Computed values

wurtzite AlN with Zn on 12.5% of the cation sites and W on 4.17% of the cation sites, stress-free, one quasi-random Al40Zn6W2N48 cell, uniform polarization reversal through the layered hexagonal structure
functional: r2SCAN+rVV10
anion switching displacement relative to the cations (mean): 1.176 Å
effective charge of an anion over its travel: -2.98 e

non-crystalline SiO₂ with 1 mol of OH per 6 mol of Si (simulation cell Si₃₆O₇₅H₆), reaction Si-OH + CH3OH → Si-OCH3 + H2O of one molecule with one Si-OH bond, single typical site, bond length 1.61 Å, target Si coordination: 4 O, leaving O coordination: 1 H and 1 Si, angle to the bond at O: 122°
functional: PBE0-D3(BJ) on r2SCAN+rVV10 geometries
remark: the glass is a bond-switching model; the highest of 2 saddles
calculated gamma-point energy gap of the simulation cell at the TS geometry: 7.14 eV